Computed values

## La₆Rh₃Au (space group Amm2, orthorhombic), elements: metals
r2SCAN meta-GGA results
ΔE for the lowest-energy site swap of two unlike atoms: -0.07 eV

## HfTa₃C₄ (space group Cmmm, orthorhombic)
r2SCAN meta-GGA results
formation energy from the elements: -0.81 eV per atom

## InRuO4 (space group P21/c)
r²SCAN+rVV10 results
G-modulus: 81 GPa
Young's modulus E: 214 GPa

## Sr₂ZnS₃ (space group Pnma, orthorhombic)
r2SCAN meta-GGA results
hole polaron level depth (ε_pol − E_VBM): 0.55 eV
self-trapping energy of the hole polaron: 0.05 eV

## Sr₃In₂O₆ (space group Pmc2₁, orthorhombic)
r2SCAN meta-GGA results
D_calc: 5.94 g/cm3
E_hull (compound itself excluded from the hull): 61 meV/atom
atomisation energy per atom: 4.92 eV per atom

## BaPd2Se4 (space group P21/m), (001) surface
RPA, on RPBE's structures results
E_ads(O) from the RPA: 1.32 eV

## Mo₂Ga₂C (space group P6₃/mmc, hexagonal)
r2SCAN meta-GGA results
D_calc: 7.89 g/cm3
E_hull (compound itself excluded from the hull): 22 meV/atom
atomisation energy per atom: 5.06 eV per atom
density of states at the Fermi energy: 0.35 per eV per atom

## PtSeS(112̄0) slab (space group P3m1, trigonal)
r²SCAN+D4 results
surface energy per unit area: 1.32 J m⁻²

## Sc₃PtCu₂ (space group P3̄m1, trigonal)
r2SCAN meta-GGA results
formation energy from the elements: -0.66 eV per atom

## Sr₃NiZn₂ (space group Pnma, orthorhombic)
r²SCAN+rVV10 results
G-modulus: 13 GPa
Young's modulus E: 33 GPa

## tetragonal Nb₅Ge₃
r2SCAN meta-GGA results
direction-averaged CLTE at room temperature (full QHA with r2SCAN): 7.9 ppm/°C
percentage of the positive CTE contribution offset by negative-Grüneisen modes at room temperature (r2SCAN): 0.00 %

## TmLuOs(011) slab (space group Pnma, orthorhombic)
r2SCAN meta-GGA results
workfunction: 2.97 eV

## OsCu72Si23 (space group P-6m2)
r2SCAN meta-GGA results
total magnetic moment per atom: 0.00 μB per atom

## Ti₇Sn₃O₂₀ (space group Cmmm, orthorhombic)
evGW0 results
computed electronic band gap: 3.79 eV

## Rb₃As₂Cl₉ (space group Pnma, orthorhombic)
HSE06 hybrid DFT results
computed electronic band gap: 3.12 eV

## In18TiMo2O36 (space group P1)
r2SCAN meta-GGA results
D_calc: 6.81 g/cm3
E_hull (compound itself excluded from the hull): 70 meV/atom
atomisation energy per atom: 4.70 eV per atom